Relaxed structures from a DFT study of the aqueous oxidation of the Ge-Ge bond of Ge(GeH3)2(OH)-GeH3 (a cluster model of germanium) by H2O2 with HF; 3 further explicit waters, its parts already together

They can include metastable forms and fragments. Learned potentials proposed many of the starting structures.

The reactants' complex (1 F, 4 Ge, 19 H and 6 O atoms, singlet), relaxed in B3LYP-D4 in a continuum of water:
30
pbc="F F F"
O -0.078 -0.103 0.196
Ge -1.188 -1.253 -0.806
Ge -2.575 -2.394 0.85
Ge 0.398 -2.684 -1.99
Ge -2.362 0.359 -2.213
O 0.406 3.719 1.064
O 1.713 3.167 0.813
F -1.009 1.516 1.659
O 1.303 1.689 -1.358
O 1.911 -1.144 1.582
O 2.411 1.275 2.715
H 0.658 -0.573 0.692
H -3.378 -1.36 1.665
H -3.555 -3.348 0.141
H -1.684 -3.208 1.81
H 1.324 -1.821 -2.87
H -0.369 -3.678 -2.883
H 1.254 -3.471 -0.978
H -1.342 1.174 -3.033
H -3.186 1.322 -1.336
H -3.31 -0.382 -3.175
H -0.122 2.93 1.346
H 1.595 2.688 -0.062
H -0.617 0.775 1.009
H 0.789 0.996 -0.877
H 0.677 2.055 -2.003
H 2.197 -0.294 2.008
H 2.644 -1.401 1.002
H 3.32 1.48 2.981
H 2.174 1.968 2.053

The products' complex (1 F, 4 Ge, 19 H and 6 O atoms, singlet), relaxed in B3LYP-D4 in a continuum of water:
30
pbc="F F F"
O 0.375 1.686 -0.524
Ge 0.873 0.594 0.842
Ge 0.023 1.471 2.963
Ge 3.232 0.11 0.43
Ge -0.024 -2.473 1.496
O 1.053 0.787 -2.972
O -0.077 -0.947 0.483
F -2.421 -1.407 -2.68
O -2.263 2.333 -0.256
O -0.094 -1.513 -2.164
O -2.735 -0.344 -0.103
H 0.366 -0.724 -2.562
H 0.592 0.638 4.125
H -1.514 1.377 2.963
H 0.459 2.939 3.12
H 3.344 -0.734 -0.853
H 4.005 1.43 0.255
H 3.815 -0.673 1.619
H -0.704 -2.148 2.835
H -0.805 -3.493 0.66
H 1.455 -2.849 1.675
H 0.84 1.196 -2.091
H -0.049 -1.345 -1.184
H 2.021 0.741 -3.003
H -2.551 1.383 -0.235
H -0.568 1.984 -0.448
H -1.389 -1.455 -2.479
H -2.65 2.699 -1.065
H -2.801 -0.703 -1.01
H -1.81 -0.561 0.161

An intermediate (1 F, 4 Ge, 19 H and 6 O atoms, singlet), relaxed in B3LYP-D4 in a continuum of water:
30
pbc="F F F"
O -2.085 0.427 0.556
Ge 0.255 -0.189 -0.022
Ge 0.396 -0.494 2.396
Ge -0.787 -1.969 -1.335
Ge 0.432 2.047 -0.991
O 2.111 -0.81 -0.468
O 3.097 0.096 0.081
F 2.713 -1.052 -2.827
O 2.518 -3.257 0.822
O -1.9 2.834 1.922
O -3.419 0.794 -1.845
H -2.065 1.295 1.022
H 0.024 0.806 3.136
H 1.831 -0.899 2.793
H -0.575 -1.608 2.833
H 0.252 -3.05 -1.687
H -1.927 -2.609 -0.52
H -1.37 -1.399 -2.644
H -0.856 2.392 -1.763
H 1.627 2.097 -1.964
H 0.641 3.108 0.109
H 2.46 -0.945 -1.866
H 3.284 -0.302 0.952
H -2.59 0.583 -0.276
H 2.376 -2.416 0.334
H 2.336 -3.024 1.745
H -1.41 2.585 2.722
H -1.267 3.368 1.415
H -2.97 1.554 -2.25
H -3.132 0.038 -2.381
